BiIn2Mg (P4/mmm), neutral Bi antisite on the In site, 32-atom cell by r²SCAN → density of states within about 0.4 eV of the Fermi level 0.402 states/eV per atom
W2TaN3 (P3m1), neutral N vacancy (site 4 of 6), 48-atom cell by OFR2 → density of states within about 0.4 eV of the Fermi level 0.550 states/eV per atom
MnYC2 (P6_3/mmc) by HSE06 → density of states within about 0.4 eV of the Fermi level 0.204 states/eV per atom, spin polarisation near the Fermi level -23.15 %, largest spin moment on one atom 3.568 μB
Ag3Pd (P6_3/mmc) by AM05 → density of states within about 0.4 eV of the Fermi level 0.286 states/eV per atom
La3RhPt2In3 (P31m) by AM05 → density of states within about 0.4 eV of the Fermi level 0.717 states/eV per atom
rock-salt NbC (Fm-3m), Nb-site Pt, 1 in 27 by HSE06 → density of states within about 0.4 eV of the Fermi level 0.312 states/eV per atom
Ti3TaAl4 (C2/m), neutral H interstitial, 32-atom cell by r²SCAN+SOC → density of states within about 0.4 eV of the Fermi level 0.642 states/eV per atom
SnAg6Sb (P4/mmm) by HISS (remark: doubtful) → density of states within about 0.4 eV of the Fermi level 0.229 states/eV per atom
W2C (Pbcn), C-site P, 12.5% P by r²SCAN → density of states within about 0.4 eV of the Fermi level 0.490 states/eV per atom
MoNb4CN4 (P3m1), neutral C vacancy, 40-atom cell by PBEsol → density of states within about 0.4 eV of the Fermi level 0.299 states/eV per atom
CeCo12B6 (R-3m) by r²SCAN (remark: doubtful) → density of states within about 0.4 eV of the Fermi level 0.730 states/eV per atom, spin polarisation near the Fermi level -39.54 %, largest spin moment on one atom 1.261 μB
SnZn3Ag12 (P4/mmm), neutral interstitial Ar atom, 32-atom cell by r²SCAN → density of states within about 0.4 eV of the Fermi level 0.268 states/eV per atom
SnAl5Sr2Ba3 (P-6m2), neutral Sr vacancy, 33-atom cell by HSE06 → density of states within about 0.4 eV of the Fermi level 0.383 states/eV per atom
PtSnS2Te2 (Imm2), Te-site Bi (next to 2 Pt and 1 Sn), 1 in 8 by BEEF-vdW → density of states within about 0.4 eV of the Fermi level 0.271 states/eV per atom
Ti4Al3 (Cmmm), neutral Ti vacancy (15-fold site), 28-atom cell by HISS → density of states within about 0.4 eV of the Fermi level 0.500 states/eV per atom
TiZr2HfSi8 (Amm2) by HSE06 → density of states within about 0.4 eV of the Fermi level 0.230 states/eV per atom, shear modulus (Hill average) 107.8 GPa, Young's modulus (Hill average) 256.7 GPa, Poisson's ratio (Hill average) 0.191